compound & space group & theory & energy of formation [eV per atom] \\
\hline
FrMnHP3O10 & C2 & r²SCAN+U & -2.32 \\